Calculated properties

Compound & Symmetry & Method & Result \\
\hline
Co1 Mg1 Pt1 Zr1 & #216 & DFT (r2SCAN) & reflectance (450 nm) 49 %; reflectance (550 nm) 53 %; reflectance (633 nm) 49 %; reflectance (650 nm) 49 % \\
Cs1 Li1 Mn1 S2 & #119 & DFT (r2SCAN) & mean Bader charge (Cs) 0.81 e; mean Bader charge (Li) 0.87 e; mean Bader charge (Mn) 1.12 e; mean Bader charge (S) -1.40 e \\